When a single Au adatom on Si(111), with one Cl on each top Si atom is calculated with r2SCAN+rVV10, the shortest distance to an Si atom at the transition state of the lowest-barrier hop is 2.25 Å, the Δz from the clean surface's topmost atom, at the saddle point of the hop with the lowest activation energy is -0.49 Å and the magnitude of the adatom's Hirshfeld spin moment at the transition state of the lowest-barrier hop is 0.21 μ_B.